Simulation summary

CaHf2Pt3 (space group P4/mmm) / N12 / E_form: -0.9 eV/atom
CoPbS2 (space group P4/nmm), alternating spin-up and spin-down (110) planes / GAM (remark: doubtful: it includes the strain energy of another functional's geometry) / ΔE vs. the FM-initialized calculation: -51.53 meV per Co atom
In3Ir3NbTa2 (space group Amm2) / r2SCAN / calculated electronic band gap: 0.0 eV
CoCu3Ni4 (space group Cmmm) / r2SCAN / E_form: 0.1 eV/atom